{"compound": "Sb2TeS2", "space_group": "No. 13", "method": "HSE06", "calculated VBM–CBM gap [eV]": 0.5}